First-principles data

## gaseous RhF, name: rhodium monofluoride
PBE0-D3(BJ)//ωB97X-D3(BJ) results
remark: the singlet is spin-contaminated, so the true gap may differ much
E_el(S = 0) − E_el(S = 1): 0.19 eV

## solid Ir(cod)(C5H5), molecular crystal, space group P21/c, 4 formula units per primitive cell, hypothetical packing copied from the Co analogue
rev-vdW-DF2 results
remark: this method missed its lab check on differences between like compounds; this functional's sublimation energies depend on the pseudopotentials
energy of sublimation in the static-lattice approximation: 105.6 kJ mol⁻¹
approximate solid-to-gas enthalpy change at 298 K (static energy change − 2RT): 100.7 kJ mol⁻¹
negative of the intermolecular lattice energy: 106.8 kJ mol⁻¹
molecular relaxation energy (gas-phase minimum minus isolated molecule at its crystal geometry): -1.2 kJ mol⁻¹